Calculated properties

Hf4Ti2Al3C3 (hafnium titanium aluminum carbide) in C2/c, neutral vacant aluminum site (site 2 of 2), 24-atom host supercell, chemical potentials taken from the elemental phases / PET-OMAD-S (machine-learned potential) / E_f 2.12 eV